crystal, symmetry, method, bulk modulus B0 [GPa]
In2GaAl2P5, "Cm, monoclinic", DFT-PBEsol, 78